Calculated properties

According to r2SCAN+rVV10, Ca₂ScZrBi₄ in P2/m has an interband ε2 at 0.5 eV of 15, an interband ε2 at 0.75 eV of 17, an interband ε2 at 1 eV of 22, an interband ε2 at 1.25 eV of 19, an interband ε2 at 1.5 eV of 16 and an interband ε2 at 2 eV of 8.9. At the DFT (r2SCAN) level, Al₂SbO₆ in P4₂/mnm shows an absorption cross section per unit volume of a small sphere in water from 400 to 700 nm of 7.0 μm²/μm³ and an absorption cross section per unit volume of a small sphere in water from 700 to 1350 nm of 11 μm²/μm³. According to r2SCAN+U, MgNb₄VO₁₂ in P1 has an effective mass of electrons of 2.30 m_0. According to DFT (r2SCAN), CaPt₂Al in Pmmn has a PDOS(EF) of calcium 3d orbitals per eV per atom of Ca of 0.15, a PDOS(EF) of platinum 5d orbitals per eV per atom of Pt of 0.15 and a PDOS(EF) of aluminum 3p orbitals per eV per atom of Al of 0.36. At the r2SCAN+U+rVV10 level, Fr₂CrI₄ in I4/mmm shows a DOS at the Fermi level of 0.11 per eV per atom. According to DFT (r2SCAN), RbHgF5 in C2/m has an elastic constant C11 of 27.8 GPa, an elastic constant C12 of 15.9 GPa, an elastic constant C13 of 13.2 GPa, an elastic constant C22 of 40.5 GPa, an elastic constant C23 of 15.0 GPa and an elastic constant C33 of 34.6 GPa. According to r2SCAN+U, Na₂PuBr₆ in Pnnm has an E_above_hull of 0.0 meV/atom and a calculated density of 4.22 g/cm^3. At the DFT (r2SCAN) level, BaBi(SeO₃)₂Cl in Cmc2₁ shows a band gap Eg neglecting spin-orbit coupling (r2SCAN) of 4.21 eV.